Simulation summary

reaction 1/2 [RhCl(PF3)2]2(g) + 1/4 Si2H6(g) → Rh(s) + 2 PF3(g) + 1/2 SiCl2(g) + 3/4 H2(g) / r2SCAN+rVV10//rev-vdW-DF2 (remark: this method missed its lab check, putting depositions too far uphill) / electronic reaction energy ΔE_r: 1.64 eV / reaction free energy at 200 °C with each gas at 1 bar: -0.37 eV / reaction free energy at 300 °C with each gas at 1 bar: -0.75 eV / reaction free energy at 400 °C with each gas at 1 bar: -1.12 eV